DFT results

We ran DFT (PBEsol) on BaAl4 [I4/mmm] and found that its density is 3.55 g/cm³ and its states at Fermi level is 0.26 per eV per atom. Experiment gives it a density of 3.54 g/cm³ (X-ray density).
We ran DFT (r2SCAN) on Y2Si2O(P2O7)3 [R-3c, #167] and found that its density is 2.74 g/cm³, its energy above competing phases is 13 meV/atom and its cohesive energy is 5.93 eV/atom.
When RbBrF [I4/mmm, #139] is calculated with DFT (r2SCAN), the density is 3.82 g/cm³, the energy above competing phases is -19 meV/atom and the cohesive energy is 2.94 eV/atom.
When B8 magnesium telluride is calculated with DFT (PBE), the density is 4.72 g/cm³, the energy above competing phases is 48 meV/atom and the cohesive energy is 2.79 eV/atom. In experiments on MgTe (phase not stated), the cohesive energy is 132 kcal/mol, or 2.86 eV per atom (four-coordinate structure). In experiments on MgTe (wurtzite, P63mc), the density is 3.85 g/cm³.